First-principles data

- CH3O adsorbed on the (111) face of rhodium after preadsorption of 1.9 C5H4CH3 groups per nm², slab area 1.57 × 10⁻¹⁴ cm² per cell: rev-vdW-DF2 minimum bond length from adsorbed-species oxygen to surface rhodium 2.13 Å, intra-adsorbate C–H bond length 1.10 Å, intra-adsorbate C–O bond length 1.42 Å